Task: estimate the DFT (r2SCAN) result for the (101̄0) facet of ψ-Au₃In₂ (terminated by Au over AuIn).
Answer: vacuum work function 4.62 eV

Task: estimate the DFT (r2SCAN) result for the (101̄1) facet of hexagonal ScMgAu₂Si₂ (P6̄m2, No. 187) (terminated by Au over Si).
Answer: vacuum work function 4.04 eV

Q: What does DFT (r2SCAN) give for the (110) facet of orthorhombic Sc₇Ga₃N₂ (Cmmm, No. 65) (terminated by a half layer of Ga over Sc and ScN)?
A: The vacuum work function is 3.35 eV.

Task: estimate the DFT (r2SCAN) result for the (0001) facet of rhombohedral SrCu₂Si (R3̄m, No. 166) (terminated by Cu over Si).
Answer: vacuum work function 4.82 eV

Task: estimate the DFT (r2SCAN) result for the (001) facet of tetragonal YRh₂Ge₂ (I4/mmm, No. 139) (terminated by Ge over 2 Rh).
Answer: vacuum work function 4.58 eV

Task: estimate the DFT (r2SCAN) result for the (110) facet of orthorhombic Y₃Co₂ (Pnnm, No. 58) (terminated by Y over Y).
Answer: vacuum work function 2.79 eV

Q: What does r2SCAN+rVV10 give for the (100) facet of cubic Ba₄O₃ (P4̄3m, No. 215) (terminated by a half layer of O over 2 Ba)?
A: The vacuum work function is 2.59 eV.

Q: What does DFT (r2SCAN) give for the (101̄1) facet of hexagonal MoSn₂ (P6₂22, No. 180) (terminated by Sn over Sn and MoSn)?
A: The vacuum work function is 4.27 eV.

Q: What does DFT (r2SCAN) give for the (100) facet of orthorhombic ErIrSi (Pnma, No. 62) (terminated by a half layer of Er over Ir)?
A: The vacuum work function is 2.59 eV.

Task: estimate the DFT (r2SCAN) result for the (101) facet of tetragonal BaSrZn (I4mm, No. 107) (terminated by Zn over Ba).
Answer: vacuum work function 3.15 eV

Q: What does DFT (r2SCAN) give for the (001) facet of orthorhombic FeAl₆ (Cmcm, No. 63) (terminated by 2 Al over Al)?
A: The vacuum work function is 4.59 eV.

Q: What does DFT (r2SCAN) give for the (110) facet of orthorhombic ScTi₂N (Cmmm, No. 65) (terminated by Sc over Ti)?
A: The vacuum work function is 3.36 eV.